Task: estimate the r²SCAN result for a near-interface V_O–F complex for HfO2/SiO2 on Si(001) (0.1 Å into the amorphous SiO2 from interface 1, the upper (001) face of Si against SiO2) (remark: one site in one model; not checked against measurements).
Answer: binding energy (positive if bound) relative to interstitial F 6.5 Å into the Si (Fermi level at the VBM of Si) 1.39 eV, binding energy (positive if bound) relative to interstitial F 6.5 Å into the Si (Fermi level at mid-gap of Si) 1.39 eV and binding energy (positive if bound) relative to interstitial F 6.5 Å into the Si (Fermi level at the CBM of Si) 1.42 eV